First-principles data

## Hf3SiO8 (space group P-43m)
r²SCAN results
lattice thermal conductivity along the most conductive direction at 300 K (BTE, r2SCAN): 6.40 W/m-K

## CsSnSe3 (space group P-1)
r²SCAN+rVV10 results
lattice thermal conductivity along the most conductive direction at 300 K (BTE, r2SCAN): 1.16 W/m-K

## Li₂CdSiTe₄ (space group I4̄2m)
r²SCAN results
lattice thermal conductivity along the most conductive direction at 300 K (BTE, r2SCAN): 4.09 W/m-K
lattice thermal conductivity enhancement on isotopic purification at 300 K (r2SCAN): 2.2 %

## Cd2FeSbO6 (space group P21/c), temperature: 300
r²SCAN results
remark: without scattering by spins
lattice thermal conductivity along the most conductive direction at 300 K (BTE, r2SCAN): 4.08 W/m-K
lattice contribution to the thermal conductivity at 300 K (directional average, single isotope per element, r2SCAN + BTE): 3.90 W/m-K
a-axis lattice thermal conductivity at 300 K (r2SCAN, phonon BTE): 4.06 W/m-K
lattice thermal conductivity along the b axis at 300 K (BTE, r2SCAN): 3.85 W/m-K
r2SCAN BTE lattice thermal conductivity along c at 300 K: 3.78 W/m-K

## Sr4SeS3 (space group Pm-3m)
r²SCAN results
lattice thermal conductivity along the most conductive direction at 300 K (BTE, r2SCAN): 9.07 W/m-K

## Zr₈O₃N (space group P2/m), temperature: 300
r²SCAN results
remark: without scattering by electrons; metallic, and in good metals electrons carry most of the heat; the lattice part leaves out scattering by electrons, so may be too high
lattice thermal conductivity along the most conductive direction at 300 K (BTE, r2SCAN): 20.99 W/m-K
lattice contribution to the thermal conductivity at 300 K (directional average, single isotope per element, r2SCAN + BTE): 21.21 W/m-K
a-axis lattice thermal conductivity at 300 K (r2SCAN, phonon BTE): 19.71 W/m-K
lattice thermal conductivity along the b axis at 300 K (BTE, r2SCAN): 20.99 W/m-K
r2SCAN BTE lattice thermal conductivity along c at 300 K: 16.76 W/m-K

## stannite Cu₂HgSiTe₄ (space group I4̄2m), temperature: 300
r²SCAN results
lattice thermal conductivity along the most conductive direction at 300 K (BTE, r2SCAN): 2.69 W/m-K
lattice contribution to the thermal conductivity at 300 K (directional average, single isotope per element, r2SCAN + BTE): 2.53 W/m-K
τ_4ph⁻¹/τ_tot⁻¹ for heat-carrying modes (r2SCAN-BTE, T = 300 K): 20.2 %
thermal-conductivity-weighted median phonon mean free path at 300 K from r2SCAN BTE calculations: 122.0 nm
a-axis lattice thermal conductivity at 300 K (r2SCAN, phonon BTE): 2.69 W/m-K
lattice thermal conductivity along the b axis at 300 K (BTE, r2SCAN): 2.69 W/m-K

## YCuTe₂ (yttrium copper telluride) (space group P2/m)
r²SCAN results
lattice thermal conductivity along the most conductive direction at 300 K (BTE, r2SCAN): 2.38 W/m-K
lattice thermal conductivity enhancement on isotopic purification at 300 K (r2SCAN): 0.38 %